Computed values

With PET-OMAD-S (machine-learned potential), we obtain for AgKC2 (space group P4_2/mmc) a Voigt–Reuss–Hill shear modulus of 11.86 GPa, a polycrystalline Young's modulus (Hill) of 31.18 GPa, a c11 of 169.9 GPa, a c12 of 4.39 GPa, a c13 of 6.79 GPa and a c33 of 13.42 GPa.
With r²SCAN+D3(BJ), we obtain for BiBa2Sb3S8 (space group Cm) a mean first-shell distance ⟨R⟩ for the S site of 2.617 angstrom.
With DFT-PBEsol, we obtain for Zn3STe2 (space group P3m1) an E_f of -0.5 eV/atom.
With DFT-r2SCAN, we obtain for tin(II) telluride (SnTe) (space group P6_3/mmc) a ⟨v_F⟩ of 5.686 10⁵ m/s.